[r2SCAN] indium(III) phosphide (InP), Ir_In defect, most stable geometry for each charge state (remark: the spin is unsure): triply degenerate eigenvalue of the elastic dipole tensor (q = -1, EF = Ev, > 0 for dilatation of the crystal) = -6.5 eV
[DD-r²SCAN] germanium (Ge), Se_Ge defect, most stable geometry for each charge state: triply degenerate eigenvalue of the elastic dipole tensor (q = +2, EF = Ev, > 0 for dilatation of the crystal) = 4.7 eV
[PBEsol] zinc-blende AlAs (F-43m), interstitial Ca, in the lowest form on its migration path (remark: not checked against measurements): triply degenerate eigenvalue of the elastic dipole tensor (q = +2, EF = Ev, > 0 for dilatation of the crystal) = 9.9 eV
[DD-r²SCAN] zinc-blende ZnS, Au_Zn defect, most stable geometry for each charge state (remark: not checked against measurements): triply degenerate eigenvalue of the elastic dipole tensor (q = -1, EF = Ev, > 0 for dilatation of the crystal) = 2.7 eV
[HSE06] cadmium telluride (CdTe), Ge_Cd defect, most stable geometry for each charge state (remark: not checked against measurements): one third of the trace of the isotropic elastic dipole tensor, Tr(P)/3, in the 0 charge state (positive if the defect expands the lattice) = 1.8 eV
[HSE06] zinc-blende ZnSe (F-43m), Ti on Zn's site, in its lowest form at each charge (remark: not checked against measurements): triply degenerate eigenvalue of the elastic dipole tensor (q = +2, EF = Ev, > 0 for dilatation of the crystal) = 5.6 eV